{"compound": "isolated slab with 8 metal-atom layers built from bulk P21/c HfO2 in the (011) orientation", "system": "surface cell: 2 × 1, adsorbates: none", "method": "r²SCAN+rVV10", "remark": "not checked against measurements; the k-mesh can miss a band edge", "Eea relative to the bulk conduction-band edge (mean of both sides) [eV]": 1.81}
{"compound": "self-standing TiO2(100) film of 10 cationic layers derived from the bulk brookite structure", "system": "indexed with a = 9.2 Å, b = 5.4 Å, c = 5.1 Å, no adsorbates", "method": "one-shot HSE06 on r²SCAN+rVV10 orbitals and geometries", "remark": "not checked against measurements; one-shot gaps come out too wide in this compound; the k-mesh can miss a band edge", "Eea relative to the bulk conduction-band edge (mean of both sides) [eV]": 4.44}